Simulation summary

crystal; space group; system; theory; remark; result
SrCaTiSnO6; P4mm; -; revTPSS; doubtful; orientationally averaged effective hole mass (harmonic average) 1.216 m₀
ordered LiTa0.5Nb0.5O3; R3; at 4.5 GPa; MACE-MPA-0+D3(BJ) (machine-learned potential); -; V/N 10.3 Å³ per atom
ZnSiO3; C2/m; at 6 GPa; PBE0@PBE; -; calculated band-gap energy 5.31 eV
ordered Ge0.75Si0.25; R3m; -2% biaxial strain in the (10-10) plane; GGA-PBE; -; "E_strained − E_unstrained 9.126 meV/atom; average in-plane stress (tensile positive) -3.290 GPa"